formula  space group  system  functional  remark  result
anatase cell of 12 TiO₂ units with 2 Zn and 4 Ta occupying Ti positions  -  lowest-energy configuration in the search, zero-stress geometry, symmetry P1̄, a ≤ b along the parent anatase axes  PBEsol  the same calculation in r2SCAN+rVV10 missed its lab check  a-axis soft-mode frequency 228 1/cm; soft-mode frequency ωs in the b direction 112 1/cm; soft-mode frequency along the c axis 207 1/cm; soft-mode fraction of the ionic dielectric constant along a 0.30; fractional soft-mode contribution to ε_ion along b 0.12; soft-mode fraction of the ionic dielectric constant along c 0.12
bare TiN(100) vs. a-SiO₂, σ(OH) = 4.1 nm⁻²  -  initial uptake of bis(ethylbenzene)molybdenum after the inhibitor pyridine (100 Pa; a layer with a one-molecule gap in each cell wherever it stays), precursor partial pressure 10 Pa  transition-state theory on optB88-vdW//r2SCAN+rVV10 (no better than guessing on published processes)  r2SCAN+rVV10 missed its lab check on sticking probabilities; first steps on ideal surfaces, not a film's selectivity; one patch of a glass that a learned potential made; the limits are for a further step that takes 1 s or no time; the slab has a lower form; this approach missed its lab check on selectivity; uptake on SiO2 is rough; uptake on TiN(100) is rough  lower limit of the base-10 logarithm of the rate of uptake on TiN(100) relative to that on SiO₂ at 150 °C -20.3; lower limit of the base-10 logarithm of the rate of uptake on TiN(100) relative to that on SiO₂ at 250 °C -15.5; lower limit of the base-10 logarithm of the rate of uptake on TiN(100) relative to that on SiO₂ at 350 °C -13.0; upper-bound log10 uptake-rate ratio TiN(100)/SiO₂ at 150 °C -17.1; upper-bound log10 uptake-rate ratio TiN(100)/SiO₂ at 250 °C -11.2; upper-bound log10 uptake-rate ratio TiN(100)/SiO₂ at 350 °C -7.1
NiPdAs  P-62m  r2SCAN structure  LAK + Boltzmann transport with a constant relaxation time  the same calculation in r2SCAN missed its lab check on Hall coefficients for a constant mean free path  295 K ordinary Hall coeff. (low field, B along a, − for electrons, + for holes) 1.73 ×10⁻¹⁰ m³/C; 295 K low-field ordinary Hall coefficient (B along c, electrons negative, holes positive) -2.80 ×10⁻¹⁰ m³/C; direction-averaged ordinary low-field Hall coefficient RH at 295 K (negative for electrons) 0.220 ×10⁻¹⁰ m³/C
a single Ru adatom on one layer of pseudomorphic Rh on Cu(111)  -  -  RPBE  not checked against measurements; functionals disagree on its spin; the added element's arrangement is assumed  minimum activation energy for surface diffusion by hopping 0.197 eV
reaction H2* → 2 H* on Ru(0001) precovered with 0.6 cymene per nm²  -  1.59 nm² cell, cymene: p-cymene  rev-vdW-DF2  not checked against measurements  ΔEr (each adsorbed species calculated separately) -0.64 eV
4H-silicon carbide  P6₃mc, hexagonal  N dopant on a C site adjacent to a vacant Si site, 4H polytype, charge -1, spin 1, on the hexagonal site of C and the quasi-cubic site of Si, about Cs symmetry, nucleus: C with 3 Si at 1.82 to 1.84 Å, with the most spin, mean of 2 alike  r2SCAN on HSE06 geometries  in a test radical the isotropic part was over 25% off the all-electron value  isotropic HFCC for ¹³C 76.7 MHz; axial component b of the carbon-13 hyperfine tensor (A∥ = a + 2b) 24.8 MHz
Ce-alloyed polar Pca2₁ Hf₀.₅Zr₀.₅O₂ with Ce on 12.5% of cation sites  -  (001)-oriented film, ε = -2% (biaxial), one Hf₁₄Zr₁₄Ce₄O₆₄ special quasirandom structure, monodomain, x1 along the long cell axis, x3 along P referenced to fluorite  r2SCAN+rVV10  not checked against measurements  elastic constant C44 90 GPa; elastic constant C55 93 GPa; elastic constant C66 135 GPa
Ce-alloyed polar Pca2₁ Hf₀.₅Zr₀.₅O₂ with Ce on 6.25% of cation sites  -  lattice-matched to the polar phase's (111) plane under -3% biaxial strain, own minimum-energy orientation, cation disorder from a single Hf₁₅Zr₁₅Ce₂O₆₄ SQS  LDA  not checked against measurements  computed electronic band gap (counting any defect levels) 2.27 eV
GaAl7N8  Cm  Cr on Al's site, an ordered alloy, on the 4b site with 4 N neighbours at a mean 1.89 Å  r2SCAN with HSE06 band edges  less sure for a partly filled d or f shell; a charge may not be stable; an unsure finite-size correction; the host's gap may be too narrow; this method missed its lab check  trap level Et − Ev (2+/3+) 0.13 eV; trap depth Ec − Et (2+/3+) 5.10 eV
HCl + Si(NH₂)₃(NHSiH₃) reaction yielding SiH₃(NH₂) + SiCl(NH₂)₃ in water  -  1 M undissociated species in pure water, implicit solvent only  r2SCAN-D4/SMD//B3LYP-D4  checked against only a few measurements  ΔrG(25 °C) -47.2 kJ/mol
gaseous Si(CF3)Cl3  -  name: trichloro(trifluoromethyl)silane  ωB97X-D3(BJ)  -  Hirshfeld charge q(Si) 0.34 e; net charge on the trifluoromethyl ligand from Hirshfeld population analysis -0.13 e; partial charge per Cl atom (Hirshfeld) -0.07 e
Ce-doped monoclinic HfO₂ (P21/c) with 6.25% of cation sites substituted  -  lattice-matched to the polar phase's (111) plane under +1% biaxial strain, own minimum-energy orientation, cation disorder from a single Hf₃₀Ce₂O₆₄ SQS  HSE06 on r2SCAN+rVV10 geometries  not checked against measurements; the monoclinic phase is strongly distorted  ΔE relative to the polar Pca2_1 film 16.2 meV per formula unit
interstitial H in amorphous In-Ga-Zn oxide (In:Ga:Zn = 4:1:1)  -  174-atom sample no. 6, Fermi level at the conduction band minimum, against ½H2  HSE06 (relaxed in HSE06)  a learned potential made the glass; not checked against measurements  E_form (q = +1, most stable site) -1.74 eV; E_form at the most stable site (q = -1, hydride only for q = -1) 0.79 eV
otherwise H-covered Ge(001)-2×1  -  reaction AsH2C(CH3)3(g) → AsHC(CH3)3* + H* (dissociative adsorption) at the two atoms of one dimer (bare Ge and bare Ge), 2.56 nm² cell  transition-state theory on RPBE//r2SCAN+rVV10  r2SCAN+rVV10 missed its lab check on barriers  log₁₀ of the first-order rate constant for reaction from the adsorbed state, in s⁻¹, at 300 °C 8.7
a-Al₂O₃ slab with 7.2 surface OH per nm²  -  reaction OH* + BuCCH → C6H9* + H2O (BuCCH = 1-hexyne), 1.11 nm² periodic slab model  rev-vdW-DF2//r2SCAN+rVV10  r2SCAN+rVV10 missed its lab check on barriers; includes a surface proton's move; one patch of a glass that a learned potential made; the slab has a lower form  activation barrier from the adsorbed state 1.23 eV
melt-quenched amorphous InGaZnO₄ (quench rate 270 K/ps)  -  O atom (bonded to 2 Ga and 1 Zn; 2.82 Å from the defect) at interstitial H (charge -1; as H on metal; nearest metals Ga at 1.7 Å, In at 2.0 Å, In at 2.7 Å, Ga at 3.1 Å and Ga at 3.1 Å)  LAK on r2SCAN geometries  such values missed their lab check; a learned potential made the glass; usually not the lowest form at this charge; the sign means little, as η is near 1  ¹⁷O NMR quadrupolar coupling parameter C_Q -3.99 MHz
amorphous In-Zn oxide (In:Zn = 1:1)  -  In atom (bonded to 6 O at 2.10 to 2.28 Å), defect-free, quenched sample 1  r2SCAN  such values missed their lab check, which had only other elements; a learned potential made the glass; the sign means little, as η is near 1  nuclear quadrupole interaction constant C_Q(¹¹⁵In) 178 MHz; η (EFG) 0.93
C5H5 adsorbed on Mo(110)  -  periodic surface cell of 1.75 square nanometres  RPBE//rev-vdW-DF2  not checked against measurements  average formation energy per adsorbate with respect to CH₄ and H₂ gases, 0.6 adsorbates/nm² 5.27 eV; average formation energy per adsorbate with respect to CH₄ and H₂ gases, 1.1 adsorbates/nm² 5.31 eV; average formation energy per adsorbate with respect to CH₄ and H₂ gases, 1.7 adsorbates/nm² 5.35 eV; average formation energy per adsorbate with respect to CH₄ and H₂ gases, 2.3 adsorbates/nm² 5.44 eV; average formation energy per adsorbate with respect to CH₄ and H₂ gases, 2.9 adsorbates/nm² 5.62 eV; average formation energy per adsorbate with respect to CH₄ and H₂ gases, 3.4 adsorbates/nm² 5.95 eV
perovskite polymorph of SmScO₃  -  monodomain Pnma crystal, T = 0 K, strain clamped at the stress-free state, pseudocubic axes with a ≤ b ≤ c  LDA  -  lowest principal value of the static dielectric constant κ 21.4; middle eigenvalue of ε_static 24.3; largest eigenvalue of the static dielectric tensor 25.2
V_O with H and F added, near the amorphous Al₂O₃/amorphous InGaZnO₄ interface  -  depth in a-Al₂O₃ = 0.6 Å, relative to interface 1  HSE06  one site in one model; a lower structure may be missing; not checked against measurements  binding energy (positive if bound) relative to a free H atom and a free F atom (charge +2 before and after) 7.84 eV; binding energy (positive if bound) relative to a free H atom and a free F atom (Fermi level at the VBM of amorphous InGaZnO4) 7.84 eV; binding energy (positive if bound) relative to a free H atom and a free F atom (Fermi level at mid-gap of amorphous InGaZnO4) 7.84 eV; binding energy (positive if bound) relative to a free H atom and a free F atom (Fermi level at the CBM of amorphous InGaZnO4) 7.84 eV
Al₃Li  Pm3̄m, cubic  random distribution of Li on the Al sublattice, 5.8 defects per 100 lattice sites, i.e. 8% of the Al sublattice  PBEsol  -  DOS at EF 0.34 states/(eV atom)
dissociative electron capture by gaseous GaBr₃(C₂H₄) to form the GaBr₃⁻ anion and neutral C₂H₄  -  -  r2SCAN-D4//ωB97X-D3(BJ)  not checked against measurements  thermodynamic threshold (T = 0 K) -1.72 eV
gas-phase reaction TiCl3(hfac) → TiCl3 + hfac  -  hfac: hexafluoroacetylacetonato  a collision-limit estimate on CCSD(T)//PBE0-D3(BJ)  not checked against measurements  upper bound on log10(k∞/s⁻¹) at 200 °C -20.4; upper bound on log10(k∞/s⁻¹) at 300 °C -13.2; upper bound on log10(k∞/s⁻¹) at 400 °C -8.2
Al at the coincidence heterointerface of Rh(111) on Si-terminated 3C-SiC(111)  -  1 solute per 0.75 nm², 4:3 surface unit cell match, twist angle 30°, SiC strain 0.7% and 0.7%  r2SCAN  not checked against measurements; an idealized interface, with no sites tried inside the SiC; the conductor would break within itself first  solute free-surface segregation energy, Rh fracture surface vs bulk Rh substitutional site (negative if favourable) -0.29 eV